Task: estimate the r²SCAN molecular dynamics result for the recoil ejection of Cl from the surface of Cl-modified (100) Si (2×1 reconstruction, starting termination of one H per dimer atom, 0.8 Cl-for-H substitutions per nm²) (1.18 nm² slab at 0 K, outermost Cl with 1 bond to substrate Si, launched at 5.013 eV along the outward normal, single run).
Answer: force on Cl at 10.17 fs (positive back toward the surface) 2.48 eV/Å, force on Cl at 22.44 fs (positive back toward the surface) 2.24 eV/Å, force on Cl at 35.64 fs (positive back toward the surface) 1.80 eV/Å, force on Cl at 53.24 fs (positive back toward the surface) 1.12 eV/Å and force on Cl at 77.44 fs (positive back toward the surface) 0.46 eV/Å